Calculated properties

bare Ta(110), reaction BCl3 → BCl2* + Cl* (dissociative adsorption), 1.23 nm² cell | r2SCAN+rVV10 | TS bond length of the B–Cl bond that is cleaved: 2.11 angstrom | lower limit of the transition-state imaginary frequency: 183 cm-1